We ran PBEsol (partly with r2SCAN force constants) + T-matrix and Boltzmann transport on Zn-site Pd in B4 ZnO (charge +1, 3 unpaired electrons, no free-carrier scattering, 1e20 defects/cm³) (remark: the same calculation in r2SCAN missed its lab check on dopants that give free carriers; leaves out scattering by the defect's spin or reorientation; the longest shear waves are probably too slow) and found that its mean phonon-defect scattering rate from the mass change alone (0.5 THz) is 0.0051 ns⁻¹ and its mean phonon-defect scattering rate from the mass change alone (1 THz) is 0.087 ns⁻¹.
When Sn-site Al in cassiterite (SnO2) (neutral, 1 unpaired electron, 1e20 defects/cm³) is calculated with r2SCAN + T-matrix and Boltzmann transport (remark: this method missed its lab check; leaves out scattering by the defect's spin or reorientation; sensitive to a small gap between the defect's levels), the mean phonon-defect scattering rate from the mass change alone (1.5 THz) is 0.43 ns⁻¹, the mean phonon-defect scattering rate from the mass change alone (2 THz) is 1.4 ns⁻¹, the mean phonon-defect scattering rate from the mass change alone (3 THz) is 7.5 ns⁻¹, the mean phonon-defect scattering rate from the mass change alone (4 THz) is 27 ns⁻¹, the mean phonon-defect scattering rate from the mass change alone (6 THz) is 59 ns⁻¹ and the mean phonon-defect scattering rate from the mass change alone (8 THz) is 39 ns⁻¹.
When Mg-site Sb in rock-salt MgO (charge -1, no free-carrier scattering, 1e20 defects/cm³) is calculated with PBEsol (partly with r2SCAN force constants) + T-matrix and Boltzmann transport (remark: the same calculation in r2SCAN missed its lab check on dopants that give free carriers), the mean phonon-defect scattering rate from the mass change alone (2 THz) is 2.7 ns⁻¹, the mean phonon-defect scattering rate from the mass change alone (3 THz) is 39 ns⁻¹, the mean phonon-defect scattering rate from the mass change alone (4 THz) is 400 ns⁻¹, the mean phonon-defect scattering rate from the mass change alone (6 THz) is 62 ns⁻¹, the mean phonon-defect scattering rate from the mass change alone (8 THz) is 26 ns⁻¹ and the mean phonon-defect scattering rate from the mass change alone (12 THz) is 20 ns⁻¹.
When Ru on In's site in bixbyite In2O3 (Ia-3) (S6-symmetric In site, charge +2, 3 unpaired electrons, no free-carrier scattering, 1e20 defects/cm³) is calculated with HSE06 (partly with r2SCAN force constants) + T-matrix and Boltzmann transport (remark: the same calculation in r2SCAN missed its lab check on dopants that give free carriers; leaves out scattering by the defect's spin or reorientation; the change in the bonds probably reaches beyond the atoms calculated), the mean phonon-defect scattering rate from the mass change alone (0.5 THz) is 0.00021 ns⁻¹, the mean phonon-defect scattering rate from the mass change alone (1 THz) is 0.0034 ns⁻¹, the mean phonon-defect scattering rate from the mass change alone (1.5 THz) is 0.018 ns⁻¹, the mean phonon-defect scattering rate from the mass change alone (2 THz) is 0.069 ns⁻¹, the mean phonon-defect scattering rate from the mass change alone (3 THz) is 1.1 ns⁻¹ and the mean phonon-defect scattering rate from the mass change alone (4 THz) is 1.7 ns⁻¹.
When O-site P in rhombohedral GaInZnO4 (R3m) (ordered model, (3 Ga + 1 Zn)-coordinated O site, charge +1, P relaxed off the site, no free-carrier scattering, 1e20 defects/cm³) is calculated with PBEsol (partly with r2SCAN force constants) + T-matrix and Boltzmann transport (remark: the same calculation in r2SCAN missed its lab check on dopants that give free carriers; the real, disordered material conducts heat much less well), the mean phonon-defect scattering rate from the mass change alone (1.5 THz) is 0.026 ns⁻¹.
When a substitutional Be impurity in cubic C (Fd-3m) (charge +1, 3 unpaired electrons, no free-carrier scattering, 1e20 defects/cm³) is calculated with r2SCAN + T-matrix and Boltzmann transport (remark: this method missed its lab check on dopants that give free carriers; leaves out scattering by the defect's spin or reorientation), the mean phonon-defect scattering rate from the mass change alone (4 THz) is 0.0026 ns⁻¹, the mean phonon-defect scattering rate from the mass change alone (6 THz) is 0.014 ns⁻¹, the mean phonon-defect scattering rate from the mass change alone (8 THz) is 0.044 ns⁻¹, the mean phonon-defect scattering rate from the mass change alone (12 THz) is 0.25 ns⁻¹, the mean phonon-defect scattering rate from the mass change alone (16 THz) is 1.2 ns⁻¹ and the mean phonon-defect scattering rate from the mass change alone (24 THz) is 5.5 ns⁻¹.